Q: What does r²SCAN+rVV10 give for the reaction MoCl5 → MoCl4* + Cl* at a full inhibitor layer of hexafluoroacetylacetone (enol) (bound by Hhfac → C5HO2F6* + ½ H2; 2.8 per nm²) on clean (100) surface of TiN (in-plane cell area 1.78 nm²) (remark: an unconfirmed saddle)?
A: The qB(reacting Ti, TS) from Bader charge analysis is 1.91 e, the qB(reacting Mo, TS) from Bader charge analysis is 1.88 e and the qB(reacting Cl, TS) from Bader charge analysis is -0.70 e.